Formula & Space group & System & Functional & Remark & Result \\
\hline
zinc-blende InBi & - & - & GGA-PBEsol & doubtful & density of states within about 0.2 eV of the Fermi energy 0.089 states/eV per atom \\
gamma-MoC & P-6m2 & W substituting for Mo, 1 in 18 & GGA-PBEsol & - & density of states within about 0.4 eV of the Fermi energy 0.219 states/eV per atom \\